First-principles data

formula & space group & system & theory & result \\
\hline
MgLa2Co2 & Cmmm & no spin & PBEsol & density of states within about 0.4 eV of the Fermi energy 1.297 states/eV per atom; energy relative to the ferromagnetically initialized state 2.87 meV per Co atom \\
MgIr2C6 & Cmmm & - & PBEsol & density of states within about 0.4 eV of the Fermi energy 0.588 states/eV per atom \\
parkerite-type Pd$_3$Bi$_2$Se$_2$ & - & uniaxial [001] strain of -1.5% & vdW-DF & density of states within about 0.4 eV of the Fermi energy 0.381 states/eV per atom; strain energy E$_s$ 0.720 meV atom⁻¹; uniaxial stress σ (positive in tension) -0.656 GPa \\
Fe$_9$Co$_2$Ni & P4/mmm, no. 123 & - & PBEsol & density of states within about 0.4 eV of the Fermi energy 0.841 states/eV per atom; spin polarization around the Fermi energy -19.45 %; G$_H$ 99.77 GPa; Hill-averaged Young's modulus 258.4 GPa; single-crystal elastic constant C11 356.9 GPa; single-crystal elastic constant C12 92.27 GPa \\
HfZr$_2$NbS$_8$ & I4/mmm, no. 139 & - & r²SCAN & density of states within about 0.4 eV of the Fermi energy 0.482 states/eV per atom \\
ScPdSb2 & P4/nmm & - & PBEsol+D3(BJ) & density of states within about 0.4 eV of the Fermi energy 0.575 states/eV per atom; ω$_{max}$(Γ) of the simulation cell 202.2 cm^-1 \\
Nb$_3$AlN$_2$ & P6$_3$/mmc, no. 194 & -1% equibiaxial strain in (0001) & HSE06 & density of states within about 0.4 eV of the Fermi energy 0.499 states/eV per atom; strain energy E$_s$ 3.013 meV atom⁻¹; mean in-plane normal stress in the tension-positive convention -3.526 GPa \\
SrCaFeGeO6 & I-4m2 & - & PBEsol+SOC & density of states within about 0.4 eV of the Fermi energy 0.344 states/eV per atom; largest on-site spin moment 2.772 μ_B; maximum on-site orbital magnetic moment (absolute value) 0.026 μ_B \\